DFT results

- Tl2AgCo3F12 (R-3m): r²SCAN+U electron effective mass 11.00 electron masses
- SrCuSbTe₃ (P2₁/m): r²SCAN+rVV10 shear modulus 20.7 GPa, Young's modulus 52.7 GPa, Poisson ratio 0.27, density 5.95 g/cm³, hydrostatic bulk modulus 37.7 GPa, universal anisotropy index 0.85
- brannerite-type MnV2O6 (C2/m): r²SCAN+U shifted to the HSE06 gap refractive index at 589 nm (at 6° from c) 2.55, refractive index at 589 nm (along b) 2.55, refractive index at 589 nm (nearly perpendicular to the bc plane) 2.95
- Ba₂CeUO₆ (C2/m): r²SCAN+U formation energy -3.54 eV per atom
- Ca₅Al₂Sn₅ (C2/m): r2SCAN colour CIELAB (L*) 79, colour CIELAB (a*) -1, colour CIELAB (b*) -2, colour CIELAB (C*) 2
- Mg₅VRh₆ (Cmmm): r2SCAN resistivity times mean free path along worst axis 13.1 ×10⁻¹⁶ Ω m²
- La₃Ga₁₁ (Immm): r2SCAN reflectance (450 nm) 63 %, reflectance (550 nm) 63 %, reflectance (633 nm) 65 %, reflectance (650 nm) 65 %
- Sr₂PtScO₆ (C2/m): r2SCAN site moments (Pt) 0.33 μB
- Sr₃Au₄In₄ (Immm): r2SCAN formation energy -0.70 eV per atom
- LaPd₄Se₂ (P4₂/mnm): r2SCAN colour CIELAB (L*) 75, colour CIELAB (a*) 1, colour CIELAB (b*) 6, colour CIELAB (C*) 6
- TlAgPuBr5 (C2/c): r²SCAN+U mean Bader basin volume (Tl) 35.1 Å³, mean Bader basin volume (Ag) 24.8 Å³, mean Bader basin volume (Pu) 21.8 Å³, mean Bader basin volume (Br) 40.2 Å³
- Mg₃RhIn₂ (Cmmm): r2SCAN plasma frequency 5.78 eV, rms Fermi velocity 8.33 ×10⁵ m/s, resistivity times mean free path 13.7 ×10⁻¹⁶ Ω m², lowest plasma frequency 5.38 eV, highest plasma frequency 5.99 eV, resistivity times mean free path along best axis 13.1 ×10⁻¹⁶ Ω m²